Simulation summary

film of rhombohedral GeTe(11-20) on rhombohedral RbErS2(10-14) | r²SCAN+rVV10 | work of separation 0.460 J/m² | shortest distance across 2.50 Å | interface dipole 1.33 eV
film of cubic ScAs(100) on tetragonal TiAlN2(110) [rock salt (100)], coincidence cell 3 | r²SCAN+rVV10 | work of separation 0.978 J/m² | shortest distance across 2.66 Å | contact potential 1.85 eV
film of cubic Al(110) on tetragonal La2O2Te(103) | r²SCAN+rVV10 (remark: this method failed a lab check: work of separation) | work of separation 0.918 J/m²
film of hexagonal Ti3SiC2(0001) on cubic Li(110) | r²SCAN+rVV10 | work of separation 2.49 J/m² | shortest distance across 2.54 Å | contact potential 1.65 eV
film of cubic Cu2O(110) on cubic MgO(100) | r²SCAN+rVV10 | work of separation 0.930 J/m² | shortest distance across 2.03 Å | interface dipole 0.733 eV
film of tetragonal Ta5Si3(211) on cubic Cu(100), coincidence cell 2 | r²SCAN+rVV10 | work of separation 3.72 J/m² | shortest distance across 2.28 Å | contact potential -0.125 eV
bilayer GaSe (group 194) | r²SCAN+rVV10 (remark: this method failed a lab check: work of separation) | work of separation 0.239 J/m²
film of tetragonal Sn(110) on trigonal PtTe2(0001) | r²SCAN+rVV10 | work of separation 0.576 J/m² | shortest distance across 3.06 Å | contact potential 0.0283 eV
film of hexagonal WS2(0001) on hexagonal BN(0001) | r²SCAN+rVV10 | work of separation 0.341 J/m² | shortest distance across 3.37 Å | interface dipole 0.205 eV
film of orthorhombic CaB2O4(001) on cubic CsCl(110) | r²SCAN+rVV10 | work of separation 0.285 J/m² | shortest distance across 3.17 Å | interface dipole -0.223 eV
film of orthorhombic ScSi(111) on W(110) [Im-3m], coincidence cell 2 | r²SCAN+rVV10 | work of separation 3.81 J/m² | shortest distance across 2.47 Å | contact potential -0.883 eV
film of cubic NdPt2(110) on tetragonal InGaSb2(100) [zincblende (110)] | r²SCAN+rVV10 (remark: this method failed a lab check: work of separation) | work of separation 1.98 J/m²